{"formula": "HfTaN", "sg": "#129", "xc": "DFT (r2SCAN)", "remark": "doubtful", "c-axis length [Å]": 7.734}
{"formula": "LaPtGa3", "sg": "Fmm2", "xc": "DFT (r2SCAN)", "c-axis length [Å]": 10.51, "D_calc [g/cm^3]": 8.989, "mean nearest-neighbour distance [Å]": 2.635, "average distance d_avg from Ga to the 4 nearest atoms [Å]": 2.608}